Calculated properties

Q: What does PET-MAD (a learned potential) give for P hopping along Si³⁺-NH(for O)-Si³⁺ at a Si(111)/SiO2 interface, model A (across 36: Si-O-Si 152°)?
A: The net energy change on hopping is -0.315 eV and the migration energy is 1.12 eV.